| formula | space group | system | method | calculated widest gap near the Fermi level [eV] | calculated gap between filled and empty levels [eV] |
|---|---|---|---|---|---|
| ZrS$_{2}$Br$_{2}$ | - | sheet | r2SCAN+rVV10 | 1.890 | 1.890 |
| In$_{3}$GaS$_{3}$Se$_{3}$ | R3 | - | HSE06 | 0.363 | 0.363 |
| BaPdNiO4 | Imma | Sr substituting for Ba, 1 in 4 | r²SCAN | 0.459 | 0.459 |
| Mg2Cd3ZnSe6 | Cm | Al substituting for Cd (site 2 of 3), 1 in 9 | SCAN+rVV10 | 1.683 | 0.000 |